Calculated properties

DFT-HSE06 gives InCd2KTe2Se2 (Fmm2) (remark: doubtful: the cell and its end members may not have kept one structure) a KCd2InSe4–KCd2InTe4 mixing energy (I-42m endmembers as reference) of -1.374 meV atom⁻¹. DFT-PBEsol predicts that InCd2KTeSe3 (Cm) (remark: doubtful: the cell and its end members may not have kept one structure) has a KCd2InSe4–KCd2InTe4 mixing energy (I-42m endmembers as reference) of -5.404 meV atom⁻¹.